Computed values

Within LAK on r2SCAN geometries, an O vacancy (charge +1; the missing O was bonded to 2 Ga and 1 Zn; nearest metals Ga at 1.8 Å, Ga at 1.8 Å, Zn at 2.1 Å, Zn at 2.9 Å and Zn at 3.6 Å) in InGaZnO$_{4}$ in a low-density amorphous state at 5.24 g/cm³ (remark: not checked against measurements; a learned potential made the glass; the structure isn't a minimum in HSE06; this form is never the stable one in HSE06) is found to have a square root of the second central moment of the full EPR spectrum due to In, Ga and H hyperfine interactions of 103.9 mT, a square root of the second central moment of the full EPR spectrum due to In, Ga and H hyperfine interactions without the nucleus contributing most of 9.4 mT and a spin participation ratio (as a fraction of a cell of about 170 atoms) of 0.033.